DFT results

VTl₃Se₂S₂ (space group Fmm2) by DFT (PBEsol) => E_mix (ref. Tl₃VSe₄ and Tl₃VS₄, both I-43m) -1.874 meV atom⁻¹